DFT results

r2SCAN+rVV10 predicts that Zn₂Sn₂As₃P [#42] has a mean atomic volume of 24.2 Å3/atom. r2SCAN predicts that Gd₃RuO₇ [#36] has a modulus of rigidity (G) of 74 GPa and a tensile modulus of 188 GPa. r2SCAN gives CaAgSF [#129] an enthalpy of formation of -2.21 eV/atom. r2SCAN+rVV10 gives Sn₂Ge₂Sb₅ [#164] a mean atomic volume of 28.4 Å3/atom. r2SCAN+rVV10 gives the (3 1 0) surface of PbCrO₄ [#141] (spin-unpolarized) a surface energy σ of 0.38 J/m². PBEsol+DMFT at 600 K with a fixed double counting predicts that CaCu5-type LaCo₅ (double counting: fixed, kelvin: 600) has a minimum of the magnetic-ion character at the VBM and at the CBM (DMFT, 0 if gapless or if the gap is set by a wide band) of 0.00 % and an average long-lived magnetic moment of the Co atoms from DMFT of 0.80 μB. r2SCAN+rVV10 predicts that the (103) surface of ZnInGaS4 [I-4] has a surface energy σ of 0.80 J/m². r2SCAN+rVV10 predicts that Ir₂AsO₅ [#12] (remark: the magnetic order is undecided) has a max. atomic moment of 0.28 μB, a spontaneous magnetization of 0.11 T, an absolute DOS spin polarization at E_F of 21 % and an energy of the lowest non-ferromagnetic order relative to the ferromagnetic state of 0.0 meV per magnetic atom.